First-principles data

Nb2Pt (I4/mcm), (101) surface, 6.0 Å film
functional: MACE-MPA-0 (machine-learned potential)
surface energy per unit area: 2.0 J m-2

(110) tetragonal ordered Ta$_{0.5}$Nb$_{0.5}$W surface (#123), 11.3 Å film
functional: HSE06
remark: doubtful: it includes the strain energy of another functional's geometry
surface energy per unit area: 3.1 J m-2

(100) orthorhombic CaPtPdGa$_5$ surface (#44), 9.8 Å film
functional: SevenNet-l3i5 (machine-learned potential)
surface energy per unit area: 0.7 J m-2

(11-20) trigonal NiAuSnSb surface (#156), 10.3 Å film
functional: PBEsol
surface energy per unit area: 0.9 J m-2

(10-10) rhombohedral AgCuF$_6$ surface (#148), 4.5 Å film
functional: r2SCAN+rVV10
remark: doubtful: it includes the strain energy of another functional's geometry
surface energy per unit area: 0.7 J m-2

(11-20) trigonal PbGeTeO$_6$ surface (#149), 5.1 Å film
functional: HISS+SOC
remark: doubtful: it includes the strain energy of another functional's geometry
surface energy per unit area: 0.7 J m-2

PtNiAl3 (P3m1), (11-20) surface, 4.1 Å film
functional: r2SCAN
surface energy per unit area: 1.7 J m-2

PdSn (P63/mmc), (10-10) surface, 14.1 Å film
functional: HISS
remark: doubtful: it includes the strain energy of another functional's geometry
surface energy per unit area: 1.0 J m-2

In4GaAs3Sb2 (Cm), (010) surface, 4.4 Å film
functional: PBEsol+D3(BJ)
remark: doubtful: it includes the strain energy of another functional's geometry
surface energy per unit area: 0.7 J m-2

Y2SnN (P63/mmc), (10-10) surface, 15.1 Å film
functional: r2SCAN
surface energy per unit area: 1.5 J m-2

(001) tetragonal YbNi$_4$P$_2$ surface (#136), 5.3 Å film
functional: MACE-MPA-0 (machine-learned potential)
surface energy per unit area: 1.8 J m-2

(001) orthorhombic Sc$_3$GeTe$_2$ surface (#70), 6.0 Å film
functional: r2SCAN
surface energy per unit area: 1.4 J m-2

(001) orthorhombic Hf$_6$CuZn$_5$ surface (#71), 6.9 Å film
functional: PBEsol
surface energy per unit area: 1.9 J m-2

(010) orthorhombic Ti$_2$Ni$_2$GeSi surface (#26), 21.1 Å film
functional: r2SCAN+rVV10
surface energy per unit area: 2.7 J m-2

(001) perovskite NaCoF$_3$ surface, 10.7 Å film
functional: PBEsol
remark: not the ground state
surface energy per unit area: 0.5 J m-2

(010) monoclinic CsH$_2$N surface (#11), 10.4 Å film
functional: HSE12s
remark: doubtful: it includes the strain energy of another functional's geometry
surface energy per unit area: 0.1 J m-2